Computed values

According to PBEsol on rescaled r2SCAN geometries, the V_Al–He complex in cubic Al1 Ru1 [Pm-3m] (He coordinated by 7 Al and 7 Ru, one Ru displaced from its lattice site onto the Al sublattice) (remark: not checked against measurements; the lone vacancy reconstructs, with one Ru atom moved from its own site to a site of Al) has a binding energy of interstitial helium to the vacancy excluding ZPE (positive for attraction) of 2.94 eV and a trapping energy of interstitial helium at the vacancy (positive if trapping is favourable, including r2SCAN zero-point energy) of 2.95 eV.

According to RPBE on rescaled r2SCAN geometries, the V_Al–He complex in tetragonal Al2 Cu1 [I4/mcm] (He adjacent to 9 Al and 4 Cu) (remark: not checked against measurements) has a binding energy of interstitial helium to the vacancy excluding ZPE (positive for attraction) of 1.30 eV and a trapping energy of interstitial helium at the vacancy (positive if trapping is favourable, including r2SCAN zero-point energy) of 1.30 eV.

At the r2SCAN meta-GGA level, He trapped at a vacancy of Si in NiSi [Pnma] (He next to 6 Ni and 4 Si) (remark: not checked against measurements) shows a binding energy of interstitial helium to the vacancy excluding ZPE (positive for attraction) of 2.51 eV and an interstitial He–vacancy binding energy including zero-point energy (positive = attractive) of 2.57 eV.

According to RPBE on rescaled r2SCAN geometries, He bound to a monovacancy in cubic Ir [Fm-3m] (nearest neighbors of He: 12 Ir) (remark: not checked against measurements) has a binding energy of interstitial helium to the vacancy excluding ZPE (positive for attraction) of 4.90 eV and a trapping energy of interstitial helium at the vacancy (positive if trapping is favourable, including r2SCAN zero-point energy) of 4.92 eV.

At the PBEsol on rescaled r2SCAN geometries level, He trapped at a vacancy of Ta in TaN [P-6m2] (He next to 6 N and 8 Ta) (remark: not checked against measurements) shows a binding energy of interstitial helium to the vacancy excluding ZPE (positive for attraction) of 3.92 eV and a trapping energy of interstitial helium at the vacancy (positive if trapping is favourable, including r2SCAN zero-point energy) of 3.99 eV.

According to RPBE on rescaled r2SCAN geometries, the V_Si–He complex in orthorhombic Si2 Ti1 [Fddd] (nearest neighbors of He: 1 Ti) (remark: not checked against measurements) has a binding energy of interstitial helium to the vacancy excluding ZPE (positive for attraction) of 2.59 eV and a trapping energy of interstitial helium at the vacancy (positive if trapping is favourable, including r2SCAN zero-point energy) of 2.61 eV.

According to r2SCAN meta-GGA, He bound to a monovacancy in cubic Rh [Fm-3m] (nearest neighbors of He: 12 Rh) (remark: not checked against measurements) has a binding energy of interstitial helium to the vacancy excluding ZPE (positive for attraction) of 3.58 eV and an interstitial He–vacancy binding energy including zero-point energy (positive = attractive) of 3.59 eV.